Simulation summary

Pb6 S3 Se1 Te2 (C2/m), +1% isotropic strain within the (100) plane / DFT-PBE / largest Se–ligand distance in the first coordination shell: 3.156 Å / lattice strain Δd/d_0 of the (100) planes: -0.707 %
K3Cl2Br (Immm) / PBE+D3(BJ) (remark: doubtful: it includes the strain energy of another functional's geometry) / E_form: -2.06 eV atom⁻¹
C2 Nb1 Si1 (P3m1) / PET-OMat-S (machine-learned potential) / bulk modulus B_0: 186 GPa
Li-Pd-Ga compound LiPdGa2 (Fm-3m), +2.4% biaxial strain parallel to (001), zero out-of-plane strain / AM05 / DOS near E_F (about ±0.2 eV): 0.265 states/eV per atom / average v_F: 10.13 10⁵ m/s / E_strained − E_unstrained: 9.493 meV atom⁻¹ / average in-plane stress (tensile positive): 4.031 GPa
wurtzite CuCl, +0.5% isotropic strain within the (0001) plane / GFN1-xTB (tight binding) / E_strained − E_unstrained: 0.240 meV atom⁻¹ / average in-plane stress (tensile positive): 0.367 GPa
cesium mercury sulfide Cs2HgS (Fm-3m) / vdW-DF-C09 / electron band mass: 0.29 m0
strontium hafnium titanium oxide Sr3HfTi2O9 (P-3m1) / optB86b-vdW / direction-averaged hole mass m_h (harmonic mean): 1.168 m0
Bi3 Sb1 Te6 (R3m), -1% isotropic strain within the (0001) plane / PBE+D3(BJ) / volume: 32.7 Å3/atom